With transition-state theory on optB88-vdW//r2SCAN+rVV10, we obtain for the reaction O-H* + MoCp2H2 → O-MoH(C5H5)2* + H2 (MoCp2H2 = bis(cyclopentadienyl)dihydridomolybdenum) on methylated amorphous SiO<sub>2</sub> with 2.8 Si-CH<sub>3</sub>/nm² and 1.4 OH/nm² (model of SiOCH) (cell footprint 1.45 nm², gas pressure set to 10 Pa) (remark: r2SCAN+rVV10 missed its lab check on sticking probabilities; one patch of a glass that a learned potential made; the slab may have a lower form; with estimated vibrations) a log10 of the net rate per site in s⁻¹ at 150 °C, for this reaction in the absence of competing ones of -9.5, a log10 of the net rate per site in s⁻¹ at 250 °C, for this reaction in the absence of competing ones of -7.9, a log10 of the net rate per site in s⁻¹ at 350 °C, for this reaction in the absence of competing ones of -6.7 and a log10 of the net rate per site in s⁻¹ at 450 °C, for this reaction in the absence of competing ones of -5.9.
Calculations on loss of the cyclo-CCHCHCHCH ligand from Mo(cyclo-CCHCHCHCH)(CO)₂(NO)* to the Mo(110) surface, leaving Mo(CO)₂(NO)* with r2SCAN+rVV10//rev-vdW-DF2 (remark: the same calculation in rev-vdW-DF2 missed its lab check; a ligand is bound by another atom than usual; the barrier may be far too high, as the path may not begin at the reactant's lowest pose; DFT didn't follow the whole path) yield an activation energy from the adsorbed reactant of 3.03 eV.